Calculated properties

* Ca2SiB2O7 (space group P-421m): DFT (r2SCAN) total magnetic moment per atom 0.00 μB per atom
* tetragonal Sr$_2$NiMoO$_6$ (space group I4/m, no. 87): r2SCAN+U total magnetic moment per atom 0.00 μB per atom
* Fe3Pd4Cu (space group P4/mmm): DFT (r2SCAN) total magnetic moment per atom 1.38 μB per atom
* orthorhombic Mn$_5$Ga$_2$B$_2$ (space group Cmce, no. 64): DFT (r2SCAN) total magnetic moment per atom 0.00 μB per atom
* Ti2NbAl5 (space group P4/mbm): DFT (r2SCAN) total magnetic moment per atom 0.00 μB per atom
* RuSi2 (space group Cmce): DFT (r2SCAN) total magnetic moment per atom 0.00 μB per atom
* Ba2SiTe4 (space group P21/m): r2SCAN+rVV10 total magnetic moment per atom 0.00 μB per atom
* microcline KAlSi$_3$O$_8$: DFT (r2SCAN) total magnetic moment per atom 0.00 μB per atom
* orthorhombic CrMn$_2$B$_4$ (space group Immm, no. 71): DFT (r2SCAN) total magnetic moment per atom 0.50 μB per atom
* Na2S (space group P63/mmc): DFT (r2SCAN) total magnetic moment per atom 0.00 μB per atom
* Cu2VO5 (space group P21/c): r2SCAN+U+rVV10 total magnetic moment per atom 0.00 μB per atom
* hexagonal Tc$_3$Co (space group P6$_3$/mmc, no. 194): DFT (r2SCAN) (remark: the magnetic order is undecided) total magnetic moment per atom 0.15 μB per atom
* rhombohedral RbInTe$_2$ (space group R$\bar{3}$m, no. 166): r2SCAN+rVV10 total magnetic moment per atom 0.00 μB per atom
* trigonal La$_2$PtGe$_3$ (space group P$\bar{3}$m1, no. 164): DFT (r2SCAN) total magnetic moment per atom 0.00 μB per atom
* SbSiTe3 (space group R-3): r2SCAN+rVV10 total magnetic moment per atom 0.00 μB per atom
* tetragonal Sm$_4$Cd$_3$ (space group I4/mmm, no. 139): DFT (r2SCAN) (remark: 4f moments left out; the magnetic order is undecided) total magnetic moment per atom 0.00 μB per atom